Simulation summary

DFT-r2SCAN predicts that Hf₃FeZn (Fmmm) has a ΔEf of -0.06 eV per atom.

r2SCAN+rVV10 gives C₂₆H₃₆CoN₂O₁₄ (P-1) an average Bader charge of N of -1.33 e, an average Bader charge of H of 0.32 e, an average Bader charge of Co of 1.45 e, an average Bader charge of C of 0.27 e and an average Bader charge of O of -1.26 e.

r2SCAN+rVV10 predicts that CrGeSe3 (R-3) has an effective density of states for holes at T = 300 K of 2.7e+20 cm⁻³, an energy separation to the next valence band of the same spin of 0.00 eV and a splitting between the highest spin-up and highest spin-down valence states of 0.10 eV.

r2SCAN+rVV10 predicts that K₂LiAgCl₄ (Imma) has a conduction-band effective mass along b of 0.41 m0, an effective mass of electrons along the crystallographic c axis of 0.45 m0 and an electron m* (∥ a) of 0.45 m0.

DFT-r2SCAN predicts that ZrTi₂Al (Cmcm) (remark: metallic, and in good metals electrons carry most of the heat) has a Pugh's ratio B/G of 1.91, a longitudinal elastic wave velocity (vl) of 6.00 km s⁻¹, a transverse wave speed cT of 3.33 km s⁻¹, a mean acoustic wave velocity of 3.71 km s⁻¹, a Debye temp. of 420 K and a minimum lattice thermal conductivity κ_min of 1.0 W/m-K.

DFT-r2SCAN predicts that Sr₃HoRhO₆ (R-3c) has an effective mass of electrons in the (001) plane of 6.4 m0 and an effective mass of electrons along the crystallographic c axis of 4.1 m0.

DFT-r2SCAN gives Ba₂IrO₆ (P6₃mc) a DOS(EF) of 0.38 per eV per atom.

DFT-r2SCAN predicts that CaNiAs₂ (Cmcm) has a first-neighbor distance r(Ni–As) of 2.31 Å and a first-neighbor distance r(Ca–As) of 3.07 Å.

r2SCAN+U predicts that TiV3Sb2(PO4)6 (P1) has a ΔEf of -2.42 eV per atom.

When TiF4 (Pnma) is measured, the cohesive energy is 5.06 eV per atom (heats of formation) and the density is 2.798 g/cm³ (293.7 K). r2SCAN+rVV10 gives TiF₄ (C2/c) a ΔE_hull of 30 meV atom⁻¹, a cohesive energy per atom of 5.32 eV per atom and a density of 3.20 g/cm3.

DFT-r2SCAN predicts that Co₂WGa (P4/mmm) has a reflectance at a wavelength of 450 nm of 49 %, a reflectance at a wavelength of 550 nm of 48 %, a reflectance at a wavelength of 633 nm of 52 % and a reflectance at a wavelength of 650 nm of 52 %.

r2SCAN+rVV10 gives SrLa2Se4 (I-42d) a La 5d orbital occupancy per atom of 1.8, a La 4f orbital occupancy per atom of 0.2, a centre of gravity of the occupied La 4f states with respect to the top of the valence band of -1.19 eV, a Se 4p orbital occupancy per atom of 4.8 and a centre of gravity of the occupied Se 4p states with respect to the top of the valence band of -1.78 eV.